ωB97M-V//ωB97X-D3(BJ) predicts that gaseous AlF3(py) (name: trifluoro(pyridine)aluminium) has a C 2p share of the orbital emptied by vertical ionization of 97 % and a root-mean-square radius of the orbital emptied by vertical ionization of 1.7 Å.
ωB97M-V//ωB97X-D3(BJ) gives gaseous Hacac (name: acetylacetone (enol)) a C 2p share of the orbital emptied by vertical ionization of 64 %, a O 2p share of the orbital emptied by vertical ionization of 31 % and a root-mean-square radius of the orbital emptied by vertical ionization of 1.6 Å.